hybrid DFT (HSE06) gives substitutional Ta on the Ga site in beta-Ga₂O₃ (on the 4i site with 6 O neighbours at a mean 2.00 Å, with the pure elements as reservoirs) (remark: a lower state may be missing; a hybrid suits this metal reservoir poorly; not checked against measurements) a formation energy with Fermi level in mid gap of -3.78 eV, a most stable charge with Fermi level in mid gap of 2 e, a formation energy with Fermi level at valence band top (charge +2) of -8.01 eV and a formation energy with Fermi level at valence band top (charge +1) of -4.18 eV. rev-vdW-DF2 with HSE06 band edges predicts that substitutional Ca on the Ga site in hexagonal GaN (with the pure elements as reservoirs) (remark: not converged with the cell's size; not checked against measurements) has a formation energy with Fermi level in mid gap of 1.06 eV and a most stable charge with Fermi level in mid gap of -1 e. hybrid DFT (HSE06) predicts that substitutional Bi on the Hf site in tetragonal HfO₂ (with the pure elements as reservoirs) (remark: a hybrid suits this metal reservoir poorly; not checked against measurements) has a formation energy with Fermi level in mid gap of 7.92 eV, a most stable charge with Fermi level in mid gap of -1 e, a formation energy with Fermi level at valence band top (charge +1) of 6.79 eV and a formation energy with Fermi level at valence band top (charge -1) of 11.08 eV. hybrid DFT (HSE06) predicts that substitutional C on the O site in anatase (TiO₂) (with the pure elements as reservoirs) (remark: an unsure finite-size correction; not checked against measurements) has a formation energy with Fermi level in mid gap of -1.34 eV, a most stable charge with Fermi level in mid gap of 6 e and a formation energy with Fermi level at valence band top (charge +6) of -12.39 eV. rev-vdW-DF2 with HSE06 band edges predicts that substitutional Ca on the C site in 4H-SiC (on the 2b site with 4 Si neighbours at a mean 1.88 Å, with the pure elements as reservoirs) (remark: not converged with the cell's size; not checked against measurements) has a formation energy with Fermi level in mid gap of 9.51 eV and a most stable charge with Fermi level in mid gap of 2 e. rev-vdW-DF2 with HSE06 band edges predicts that a H interstitial in monoclinic WO₃ [P2₁/c] (with the pure elements as reservoirs) (remark: a lower state may be missing; not checked against measurements) has a formation energy with Fermi level in mid gap of -1.69 eV and a most stable charge with Fermi level in mid gap of 1 e. r2SCAN+rVV10 with HSE06 band edges predicts that a Cl interstitial in 2H-MoSe₂ (with the pure elements as reservoirs) (remark: a lower state may be missing; not converged with the cell's size; not checked against measurements) has a formation energy with Fermi level in mid gap of 1.95 eV and a most stable charge with Fermi level in mid gap of -1 e. hybrid DFT (HSE06) gives substitutional Si on the Al site in cubic AlP (with the pure elements as reservoirs) (remark: not checked against measurements) a formation energy with Fermi level in mid gap of 1.03 eV, a most stable charge with Fermi level in mid gap of 1 e and a formation energy with Fermi level at valence band top (charge +1) of -0.11 eV. rev-vdW-DF2 with HSE06 band edges gives substitutional Na on the B site in cubic BP (with the pure elements as reservoirs) (remark: not converged with the cell's size; not checked against measurements) a formation energy with Fermi level in mid gap of 6.26 eV and a most stable charge with Fermi level in mid gap of 0.00 e. rev-vdW-DF2 with HSE06 band edges predicts that Si on In's site in zinc-blende InAs [F-43m] (with the pure elements as reservoirs) (remark: not checked against measurements) has a formation energy with Fermi level in mid gap of 0.18 eV and a most stable charge with Fermi level in mid gap of 1 e. r2SCAN with HSE06 band edges gives interstitial As in tetragonal PbTiO3 [P4mm] (with the pure elements as reservoirs) (remark: a lower state may be missing; not checked against measurements) a formation energy with Fermi level in mid gap of 3.20 eV and a most stable charge with Fermi level in mid gap of 3 e. r2SCAN with HSE06 band edges predicts that substitutional Er on the Si site in zinc-blende GeSi (with the pure elements as reservoirs) (remark: the guest's 4f shell is frozen; not checked against measurements) has a formation energy with Fermi level in mid gap of 1.77 eV and a most stable charge with Fermi level in mid gap of -1 e. hybrid DFT (HSE06) gives interstitial Cu in 3R-MoS2 [R3m] (with the pure elements as reservoirs) (remark: a lower state may be missing; not checked against measurements) a formation energy with Fermi level in mid gap of 0.93 eV, a most stable charge with Fermi level in mid gap of 1 e and a formation energy with Fermi level at valence band top (charge +1) of 0.26 eV. rev-vdW-DF2 with HSE06 band edges predicts that substitutional Bi on the Si site in α-Si₃N₄ [P31c] (on the 6c site with 4 N neighbours at a mean 1.74 Å, with the pure elements as reservoirs) (remark: not converged with the cell's size; not checked against measurements) has a formation energy with Fermi level in mid gap of 6.73 eV and a most stable charge with Fermi level in mid gap of -1 e. r2SCAN with HSE06 band edges gives interstitial Ni in zinc-blende GaP [F-43m] (with the pure elements as reservoirs) (remark: a lower state may be missing; not checked against measurements) a formation energy with Fermi level in mid gap of 1.40 eV and a most stable charge with Fermi level in mid gap of 0.00 e. rev-vdW-DF2 with HSE06 band edges predicts that an As interstitial in rhombohedral Bi₂Te₃ (with the pure elements as reservoirs) (remark: a lower state may be missing; not checked against measurements) has a formation energy with Fermi level in mid gap of 1.41 eV and a most stable charge with Fermi level in mid gap of 3 e. hybrid DFT (HSE06) predicts that substitutional Sn on the Ge site in cristobalite-like GeSe₂ [I4̄2d] (with the pure elements as reservoirs) (remark: not checked against measurements) has a formation energy with Fermi level in mid gap of -0.04 eV, a most stable charge with Fermi level in mid gap of 0.00 e, a formation energy with Fermi level at valence band top (charge 0) of -0.04 eV and a formation energy with Fermi level at valence band top (charge -2) of 4.39 eV. r2SCAN with HSE06 band edges gives Mg on Be's site in wurtzite BeO [P63mc] (with the pure elements as reservoirs) (remark: not converged with the cell's size; not checked against measurements) a formation energy with Fermi level in mid gap of 1.37 eV and a most stable charge with Fermi level in mid gap of 0.00 e. r2SCAN with HSE06 band edges gives substitutional Sn on the Ta site in ferroelectric LiTaO₃ (with the pure elements as reservoirs) (remark: not checked against measurements) a formation energy with Fermi level in mid gap of 5.43 eV and a most stable charge with Fermi level in mid gap of -1 e. rev-vdW-DF2 with HSE06 band edges gives substitutional Er on the Cu site in cuprite Cu₂O (with the pure elements as reservoirs) (remark: not converged with the cell's size; the guest's 4f shell is frozen; not checked against measurements) a formation energy with Fermi level in mid gap of -2.86 eV and a most stable charge with Fermi level in mid gap of 2 e. rev-vdW-DF2 with HSE06 band edges gives substitutional Ta on the Ti site in rhombohedral Pb₂ZrTiO₆ [R3m] (with the pure elements as reservoirs) (remark: not checked against measurements) a formation energy with Fermi level in mid gap of -0.20 eV and a most stable charge with Fermi level in mid gap of 1 e. hybrid DFT (HSE06) gives substitutional P on the O site in triclinic HfZrO₄ [P1̄] (an ordered alloy, on the 2i site with 1 Hf + 2 Zr + 1 O neighbours at a mean 2.20 Å, with the pure elements as reservoirs) (remark: not checked against measurements) a formation energy with Fermi level in mid gap of 6.68 eV, a most stable charge with Fermi level in mid gap of 3 e, a formation energy with Fermi level at valence band top (charge +3) of -1.49 eV, a formation energy with Fermi level at valence band top (charge +1) of 4.50 eV and a formation energy with Fermi level at valence band top (charge -1) of 11.50 eV. r2SCAN with HSE06 band edges predicts that substitutional Cd on the Si site in tetragonal GeSi₃ [P4̄m2] (an ordered alloy, on the 2g site with 2 Si + 2 Ge neighbours at a mean 2.38 Å, with the pure elements as reservoirs) (remark: not checked against measurements) has a formation energy with Fermi level in mid gap of 2.30 eV and a most stable charge with Fermi level in mid gap of -1 e. hybrid DFT (HSE06) predicts that a F interstitial in B20 RuSi (with the pure elements as reservoirs) (remark: an unsure finite-size correction; a lower state may be missing; not checked against measurements) has a formation energy with Fermi level in mid gap of 2.08 eV, a most stable charge with Fermi level in mid gap of 0.00 e, a formation energy with Fermi level at valence band top (charge +1) of 1.75 eV and a formation energy with Fermi level at valence band top (charge 0) of 2.08 eV. hybrid DFT (HSE06) predicts that Si on Y's site in cubic Y2O3 [Ia-3] (on the 24d site with 6 O neighbours at a mean 2.28 Å, with the pure elements as reservoirs) (remark: a hybrid suits this metal reservoir poorly; not checked against measurements) has a formation energy with Fermi level in mid gap of 3.46 eV, a most stable charge with Fermi level in mid gap of 1 e and a formation energy with Fermi level at valence band top (charge +1) of 0.63 eV. r2SCAN with HSE06 band edges predicts that substitutional H on the O site in ordered inverse spinel Zn₂SnO₄ [P4₁22] (on the 8d site with 3 Zn + 1 Sn neighbours at a mean 2.04 Å, with the pure elements as reservoirs) (remark: not checked against measurements) has a formation energy with Fermi level in mid gap of 2.62 eV and a most stable charge with Fermi level in mid gap of 1 e. hybrid DFT (HSE06) predicts that interstitial Si in zinc-blende InSb [F-43m] (with the pure elements as reservoirs) (remark: an unsure finite-size correction; a lower state may be missing; not checked against measurements) has a formation energy with Fermi level in mid gap of 2.42 eV, a most stable charge with Fermi level in mid gap of 2 e and a formation energy with Fermi level at valence band top (charge +2) of 2.06 eV. rev-vdW-DF2 with HSE06 band edges gives substitutional P on the As site in zinc-blende GaAs (with the pure elements as reservoirs) (remark: not checked against measurements) a formation energy with Fermi level in mid gap of -0.14 eV and a most stable charge with Fermi level in mid gap of 0.00 e. rev-vdW-DF2 with HSE06 band edges predicts that substitutional N in Te-I (with the pure elements as reservoirs) (remark: an unsure finite-size correction; not checked against measurements) has a formation energy with Fermi level in mid gap of 2.71 eV and a most stable charge with Fermi level in mid gap of -1 e. r2SCAN+rVV10 with HSE06 band edges predicts that a Cu interstitial in 2H-WS₂ [P6₃/mmc] (with the pure elements as reservoirs) (remark: a lower state may be missing; not checked against measurements) has a formation energy with Fermi level in mid gap of 1.25 eV and a most stable charge with Fermi level in mid gap of 1 e. rev-vdW-DF2 with HSE06 band edges predicts that Zn on Cd's site in wurtzite CdS [P63mc] (with the pure elements as reservoirs) (remark: not checked against measurements) has a formation energy with Fermi level in mid gap of -0.38 eV and a most stable charge with Fermi level in mid gap of 0.00 e. rev-vdW-DF2 with HSE06 band edges predicts that Au on Si's site in ZrSiO4 [I41/amd] (with the pure elements as reservoirs) (remark: not converged with the cell's size; not checked against measurements) has a formation energy with Fermi level in mid gap of 11.24 eV and a most stable charge with Fermi level in mid gap of -1 e.